[DFT (PBEsol)] Ta4Rh4Ga2BiSb [I-4]: bulk modulus B0 = 181 GPa
[GAM] orthorhombic AlGa₂NAs₂ [Imm2], uniaxial strain ∥ [100]: +2.25%: elastic strain energy = 4.054 meV atom⁻¹, uniaxial stress (+ tensile, − compressive) = 2.980 GPa
[vdW-DF-cx] Mg2Pb2SSe3 [P3m1]: calculated band gap Eg = 1.06 eV
[DFT (r2SCAN)] monoclinic ordered LaAlTe₀.₅Se₁.₅ [Pm]: harmonic mean of the directional hole effective masses = 0.326 m_0
[DFT (PBEsol)] tetragonal Zn₂PBr [I-42d]: static dielectric constant κ = 12.7
[DFT (r2SCAN)] orthorhombic MoAl₂ [Cmmm]: volumetric mass density = 5.524 g/cc, mean NN distance = 2.612 Å, a = 4.099 Å, unit-cell edge length b = 12.04 Å, c-axis length = 3.651 Å, ⟨dNN⟩ (Mo site, 12-fold coordination) = 2.799 Å
[DFT (PBEsol)] Zn5S3Te2 [C2], +1.5% uniaxial strain along [010] (remark: without LO-TO splitting): highest-frequency Γ mode without LO–TO splitting = 311 cm-1
[PET-OMat-S (machine-learned potential)] Ga2Al5P4As3 [R3m]: formation enthalpy = -0.51 eV atom⁻¹
[DFT (r2SCAN)] tetragonal Ru₃Pt₂Ni [P4/mmm], under biaxial strain of +0.75% in the (100) plane: average volume per atom = 13.7 Å³ per atom
[v2-sregTM] Co10SiGe [C2/m]: N(E) within ~0.4 eV of EF = 1.041 states/eV per atom, near-EF spin polarization = -62.72 %, largest local spin magnetic moment μ_spin = 1.611 μB
[DFT (LDA)] Sr4MgZnAl2In4 [P1]: average volume per atom = 26.0 Å³ per atom
[DFT (PBEsol)] rhombohedral ordered In₀.₂Ga₀.₂Al₀.₆Sb [R3m] (remark: without LO-TO splitting): highest-frequency Γ mode without LO–TO splitting = 322 cm-1